Simulation summary

Formula, Space group, Method, Cell volume per atom [Å^3/atom]
Mg₂STe, "R3m, rhombohedral", r2SCAN, 27.9
TlYGeBr₆, "P312, trigonal", HSE06, 37.4